formula, system, functional, remark, result
hydroxylated m-ZrO2(-111) at a bridging OH coverage of 4.5 nm⁻², "O atom (bonded to C, and to Zr of the surface) of intact adsorbed butanal, areal coverage of 0.75 per square nanometer", PBEsol ΔSCF on r2SCAN+rVV10 geometries, "its lab check passed, but had no case like this; a bond of the surface opens", "O 1s BE (vs. E_vac of the adsorbate-free surface, one-point calibration to experiment) 535.50 eV; O 1s BE shift from the substrate signal 0.67 eV"
(0001)-oriented α-Al2O3 with its surface hydroxylated to 15.3 bridging OH per nm², "O atom (in C4H10AlO4; bonded to O and C) of the adsorbed product of the step O-AlMe(OiPr)* + O3 → O-AlMe(OCMe2-OOOH)* (earlier: AlMe2(OiPr) monomer binds at O-H and loses Me as CH4), areal coverage of 0.73 per square nanometer", PBEsol ΔSCF on r2SCAN+rVV10 geometries, "its lab check passed, but had no case like this; the product may have lower forms; less sure, as electrons probably drifted into a level that the hole pulls down", "O 1s BE (vs. E_vac of the adsorbate-free surface, one-point calibration to experiment) 537.54 eV; O 1s BE shift from the substrate signal 3.20 eV"
clean Pt(111) surface, "O atom (bonded to 3 Pt of the surface) of the adsorbed product of the step OMe* → O* + CH3* (earlier: OMe is adsorbed alone), areal coverage of 0.94 per square nanometer", RPBE ΔSCF on r2SCAN+rVV10 geometries, the program warned about the relaxation's electronic state; the product may have lower forms, "O 1s binding energy (referenced to the Fermi level, calibrated to one measured line) 530.00 eV"
"hydroxylated hexagonal La2O3(0001), with 10.0 OH per nm²", "O atom (in C4H13HfN2O; bonded to H and Hf; accepting an H bond from O) of the adsorbed product of the step O-Hf(NMe2)3* + H2O → O-Hf(NMe2)2(OH)* + HNMe2 (earlier: Hf(NMe2)4 binds at O-H and loses NMe2 as HNMe2), coverage 0.83 per nm²", r2SCAN ΔSCF on r2SCAN+rVV10 geometries, "its lab check passed, but had no case like this; one of several forms of this termination; the surface is metastable, as it has a lower form; the product may have lower forms; a little less sure, as it converged slowly", "O 1s BE (vs. E_vac of the adsorbate-free surface, one-point calibration to experiment) 534.38 eV"
bare wurtzite ZnO(10-10), "O atom (bonded to H and C, and to Zn of the surface; donating an H bond to O) of intact adsorbed EtOH, coverage 0.75 per nm²", PBEsol ΔSCF on r2SCAN+rVV10 geometries, -, "O 1s BE (vs. E_vac of the adsorbate-free surface, one-point calibration to experiment) 537.95 eV; O 1s BE shift from the substrate signal 2.33 eV"
hydroxylated anatase TiO2 (001) facet with 4.7 singly coordinated OH groups per nm², "O atom (bonded to C, and to Ti of the surface) of intact adsorbed MeCHO, areal coverage of 0.78 per square nanometer", HSE06 ΔSCF on r2SCAN+rVV10 geometries, "the real surface's full reconstruction is left out; at best metastable, as a reacted form is lower; less sure, as electrons probably drifted into a level that the hole pulls down", "O 1s BE (vs. E_vac of the adsorbate-free surface, one-point calibration to experiment) 538.43 eV; O 1s BE shift from the substrate signal 2.67 eV"
bare β-Ga2O3(010), "surface O atom (bonded to Ga, and to C of the adsorbate; 0.4 Å above the adsorbate-free surface's top heavy atom) beside intact adsorbed hexafluoroacetylacetone (enol), coverage 0.73 per nm²", PBEsol ΔSCF on r2SCAN+rVV10 geometries, "its lab check passed, but had no case like this; the surface is metastable, as it has a lower form; at best metastable, as a reacted form is lower; a bond of the surface opens", "O 1s BE (vs. E_vac of the adsorbate-free surface, one-point calibration to experiment) 537.60 eV; O 1s BE shift from the substrate signal 1.18 eV"
non-crystalline Ta2O5 carrying 4.7 OH per nm² of surface, "surface O atom (bonded to 2 Ta, and to Hf of the adsorbate; 1.9 Å below the adsorbate-free surface's top heavy atom; one of 2 alike) beside the adsorbed product of the step O-Hf(C5H5)(NMe2)2* + H2O → O-Hf(C5H5)(NMe2)(OH)* + HNMe2 (earlier: HfCp(NMe2)3 binds at O-H and loses NMe2 as HNMe2), areal coverage of 0.79 per square nanometer", HSE06 ΔSCF on r2SCAN+rVV10 geometries, "its lab check passed, but had no case like this; one small patch, and a learned potential made the glass; the surface is metastable, as it has a lower form; the product may have lower forms", "O 1s BE (vs. E_vac of the adsorbate-free surface, one-point calibration to experiment) 535.45 eV; O 1s BE shift from the substrate signal 0.13 eV"
α-cristobalite SiO2(101) with 4.9 single silanols per nm², "surface O atom (bonded to H and Si, and to W of the adsorbate; donating an H bond to O; 0.2 Å below the adsorbate-free surface's top heavy atom) beside the adsorbed product of the step O-WCl4* + NH3 → O-WCl3(NH2)* + HCl (earlier: WCl5 binds at O-H and loses Cl as HCl), coverage 0.61 per nm²", r2SCAN ΔSCF on r2SCAN+rVV10 geometries, "its lab check passed, but had no case like this; the product may have lower forms", "O 1s BE (vs. E_vac of the adsorbate-free surface, one-point calibration to experiment) 538.91 eV; O 1s BE shift from the substrate signal 0.94 eV; initial-state term of ΔEB(O 1s) relative to the substrate line 0.89 eV; final-state component of the O 1s CLS (referenced to the substrate line) 0.05 eV"
bare (-111) surface of monoclinic HfO2, "surface O atom (bonded to Hf, and to W of the adsorbate; 1.2 Å above the adsorbate-free surface's top heavy atom) beside reacted WCl6 (split into Cl5W (on Hf and O) and Cl (on Hf)), areal coverage of 0.76 per square nanometer", r2SCAN ΔSCF on r2SCAN+rVV10 geometries, "its lab check passed, but had no case like this; other products may be lower; less sure, as electrons probably drifted into a level that the hole pulls down", "O 1s BE (vs. E_vac of the adsorbate-free surface, one-point calibration to experiment) 536.70 eV; O 1s BE shift from the substrate signal 1.22 eV; final-state component of the O 1s CLS (referenced to the substrate line) -0.42 eV"
(111) face of silicon whose topmost atoms each carry a single hydrogen atom, "O atom (in ClOS; bonded to S, and to Si of the surface) of reacted SOCl2 (split into ClOS (on Si) and Cl (on Si)), areal coverage of 0.87 per square nanometer", HSE06 ΔSCF on r2SCAN+rVV10 geometries, "its lab check passed, but had no case like this; other products may be lower", "O 1s BE (vs. E_vac of the adsorbate-free surface, one-point calibration to experiment) 536.68 eV"
bare Cu2O(111), "O atom (bonded to H and C; donating 2 H bonds to O) of intact adsorbed acetylacetone (enol), coverage 0.81 per nm²", HSE06 ΔSCF on r2SCAN+rVV10 geometries, "its lab check passed, but had no case like this; another termination may be more stable; the surface is metastable, as it has a lower form; includes a rearrangement of the slab; less sure, as electrons probably drifted into a level that the hole pulls down", "O 1s BE (vs. E_vac of the adsorbate-free surface, one-point calibration to experiment) 538.75 eV; O 1s BE shift from the substrate signal 3.08 eV"
clean Ge(100)-p(2×2) with buckled dimers, "O atom (bonded to Mo) of intact adsorbed MoOCl4, areal coverage of 0.78 per square nanometer", r2SCAN ΔSCF on r2SCAN+rVV10 geometries, "its lab check passed, but had no case like this; at best metastable, as a reacted form is lower; less sure, as electrons probably drifted into a level that the hole pulls down", "O 1s BE (vs. E_vac of the adsorbate-free surface, one-point calibration to experiment) 536.57 eV"
bare Ru(0001), "O atom (bonded to C; one of 2 alike) of intact adsorbed dicobalt hexacarbonyl tert-butylacetylene, coverage 0.63 per nm²", RPBE ΔSCF on r2SCAN+rVV10 geometries, "its lab check passed, but had no case like this; partly dissociated, with a bond stretched by over 18%; a charge-transfer final state, so the main line may lie higher", "O 1s binding energy (referenced to the Fermi level, calibrated to one measured line) 532.37 eV"
clean W(110) surface, "O atom (in C3NiO3; bonded to C, and to W of the surface; one of 2 alike) of the adsorbed product of the step Ni(CO)4 → Ni(CO)3* + CO*, areal coverage of 0.88 per square nanometer", RPBE ΔSCF on r2SCAN+rVV10 geometries, "its lab check passed, but had no case like this; the product may have lower forms", "O 1s binding energy (referenced to the Fermi level, calibrated to one measured line) 530.75 eV"
"Ir(111), with a quarter layer of O in fcc hollows (2×2)", "O atom (bonded to C; O-C 1.14 Å; one of 4 alike) of intact adsorbed dicobalt hexacarbonyl tert-butylacetylene, coverage 0.98 per nm²", RPBE ΔSCF on r2SCAN+rVV10 geometries, "its lab check passed, but had no case like this; at best metastable, as a reacted form is lower; a charge-transfer final state, so the main line may lie higher", "O 1s binding energy (referenced to the Fermi level, calibrated to one measured line) 532.81 eV"
Mo(110)/m-HfO2(010)/Mo(110) stack with 5.6 extra O atoms per nm², O atom (bonded to 1 Mo at 2.01 Å and 2 Hf at 2.03 to 2.05 Å; 2.9 Å from the defect's centre; 1.9 Å into the monoclinic HfO2(010) from the electrode's outer plane) at N on O's site (1.7 Å into the monoclinic HfO2(010) from the electrode's outer plane) in a stack, PBEsol ΔSCF on r2SCAN geometries, atoms' shifts narrowly missed their lab check; one small model of the interface; the oxide's binding energies are probably too high, "O 1s BE (vs. EF, calibrated to one measured line) 530.20 eV"
"Si0.5Ge0.5(100) with OH and H coadsorbed at the Si and Ge sites, respectively, of every dimer, on alternate sides of the row", "surface O atom (bonded to Si, and to Ti of the adsorbate; level with the adsorbate-free surface's top heavy atom) beside the adsorbed product of the step O-H* + Ti(NMe2)4 → O-Ti(NMe2)3* + HNMe2, areal coverage of 0.82 per square nanometer", HSE06 ΔSCF on r2SCAN+rVV10 geometries, "its lab check passed, but had no case like this; one random arrangement of the alloy; the product may have lower forms", "O 1s BE (vs. E_vac of the adsorbate-free surface, one-point calibration to experiment) 534.71 eV"
clean Mo(110) surface, "O atom (bonded to C, and to 3 Mo of the surface) of intact adsorbed Ru(acac)3, areal coverage of 0.65 per square nanometer", PBEsol ΔSCF on r2SCAN+rVV10 geometries, "its lab check passed, but had no case like this; partly dissociated, with a bond stretched by over 18%; at best metastable, as a reacted form is lower", "O 1s binding energy (referenced to the Fermi level, calibrated to one measured line) 532.28 eV"
clean Al(111) surface, "O atom (in C4O4W; bonded to C; one of 4 alike) of the adsorbed product of the step W(CO)5* → W(CO)4* + CO* (earlier: W(CO)6 dissociates at its bond to CO), areal coverage of 0.91 per square nanometer", RPBE ΔSCF on r2SCAN+rVV10 geometries, "its lab check passed, but had no case like this; the product may have lower forms; a charge-transfer final state, so the main line may lie higher", "O 1s binding energy (referenced to the Fermi level, calibrated to one measured line) 532.25 eV"
hydroxylated bixbyite In2O3(111) surface with 3.4 bridging OH groups per nm², "surface O atom (bonded to 3 In, and to Ga of the adsorbate; 0.4 Å below the adsorbate-free surface's top heavy atom) beside the adsorbed product of the step O-H* + GaEt3 → O-GaEt2* + C2H6, areal coverage of 0.56 per square nanometer", HSE06 ΔSCF on r2SCAN+rVV10 geometries, "its lab check passed, but had no case like this; the product may have lower forms", "O 1s BE (vs. E_vac of the adsorbate-free surface, one-point calibration to experiment) 534.08 eV; O 1s BE shift from the substrate signal 0.25 eV"
bare Cu(111), "O atom (bonded to 3 Cu of the surface) of the adsorbed product of the step MoO2Cl2 → MoOCl2* + O*, coverage 1.14 per nm²", PBEsol ΔSCF on r2SCAN+rVV10 geometries, "its lab check passed, but had no case like this; not fully relaxed in its magnetic state; the product may have lower forms", "O 1s binding energy (referenced to the Fermi level, calibrated to one measured line) 529.06 eV"